DFT (r2SCAN) run on B4La2Ru5 (Fmmm) finished: B 2p PDOS per atom integrated over occupied states = 2.3, occupied B 2p band centre relative to EF = -3.47 eV
DFT (r2SCAN) run on Li2Nb2O7Sr (Cmcm) finished: Nb 4d PDOS per atom integrated over occupied states = 2.5, occupied Nb 4d band center relative to the valence band maximum = -3.64 eV, O 2p PDOS per atom integrated over occupied states = 5.0, occupied O 2p band center relative to the valence band maximum = -2.11 eV
r2SCAN+U run on Ac2FeSbO7 (Imma) finished: Sb 5s PDOS per atom integrated over occupied states = 0.7, occupied Sb 5s band center relative to the valence band maximum = -8.12 eV, Sb 5p PDOS per atom integrated over occupied states = 1.1, occupied Sb 5p band center relative to the valence band maximum = -4.71 eV, O 2p PDOS per atom integrated over occupied states = 4.9, occupied O 2p band center relative to the valence band maximum = -2.31 eV
DFT (r2SCAN) run on BaO3Po (P21/m) finished: Ba 5p PDOS per atom integrated over occupied states = 5.9, occupied Ba 5p band center relative to the valence band maximum = -11.45 eV, Po 6p PDOS per atom integrated over occupied states = 1.9, occupied Po 6p band center relative to the valence band maximum = -4.57 eV, O 2p PDOS per atom integrated over occupied states = 5.1, occupied O 2p band center relative to the valence band maximum = -2.59 eV